[DFT-r2SCAN] Zr₆O₅ in Imm2, #44: mean atomic volume = 13.9 Å^3/atom
[DFT-r2SCAN] Li₂BaBiF₆ in Fm3̄m, #225: mean atomic volume = 12.3 Å^3/atom
[DFT-r2SCAN] Ta₃Cu in Pm3̄n, #223: mean atomic volume = 16.6 Å^3/atom
[DFT-r2SCAN] MnFe₅Si₂ in P4/mmm, #123: mean atomic volume = 11.1 Å^3/atom